Simulation summary

SnS2 in P-3m1, 1T polytype, in tension along [2-1-10], other stresses relaxed; r2SCAN+rVV10 (remark: past the first instability in r2SCAN+rVV10); distance between the Sn-S neighbours that the load stretches most (at 32.5% tensile strain): 2.952 Å; distance between the Sn-S neighbours that the load stretches most (at 35% tensile strain): 2.986 Å